ωB97X-D3(BJ) run on gas-phase ligand exchange MoH2(EtCp)2 + AlH3 → MoH3(EtCp) + AlH2(EtCp) finished: entropy of the singlet transition state for step 1 of 2 relative to the separated reactants at 298 K and 1 bar = -159.8 J/(mol K), zero-point correction to the barrier measured from the separated reactants for step 1 of 2 on the singlet pathway = 6.0 kJ mol⁻¹
ωB97X-D3(BJ) run on the gas-phase oxidative addition IrCl3 + SiH2Cl2 → IrH(SiHCl2)Cl3 finished: triplet-path TS entropy, step 2 of 2, at 298 K and 1 bar with respect to infinitely separated reactants = -175.3 J/(mol K), zero-point vibrational energy contribution to the TS enthalpy for step 2 of 2 relative to the separated reactants, triplet path = -0.4 kJ mol⁻¹
ωB97X-D3(BJ) run on gas-phase protolysis MoCp2Cl2 + HI → MoCpCl2I + CpH finished: entropy of the singlet transition state for step 2 of 2 relative to the separated reactants at 298 K and 1 bar = -163.5 J/(mol K), zero-point correction to the barrier measured from the separated reactants for step 2 of 2 on the singlet pathway = 15.6 kJ mol⁻¹